Simulation summary

Q: What does r2SCAN+rVV10 give for the reaction Ge-S + HCl → Ge-Cl + H-S of one molecule with one Ge-S bond in amorphous GeS2 (at one 2.34 Å bond picked for a low transition state, with the attacked Ge bonded to 2 S, and the leaving S to 2 Ge at an angle of 83° to the bond, at the transition state) (remark: a learned potential made the glass)?
A: The Bader charge of the attacked Ge is 0.95 e, the Bader charge of the leaving S is -0.68 e, the Bader charge of the molecule's Cl is -0.53 e and the Bader charge of the transferred H is 0.32 e.

Q: What does r2SCAN+rVV10 give for the reaction Ge-O + NH3 → Ge-NH2 + H-O of one molecule with one Ge-O bond in GeO$_2$ in non-crystalline form (at a single Ge–O bond (length 1.76 Å) picked for a low-lying product, the Ge attacked having 4 O bonded and the O leaving having 2 Ge, angled 142° to the bond, product structure) (remark: a learned potential made the glass)?
A: The Bader charge of the attacked Ge is 2.41 e, the Bader charge of the leaving O is -1.27 e, the Bader charge of the molecule's N is -1.39 e and the Bader charge of the transferred H is 0.64 e.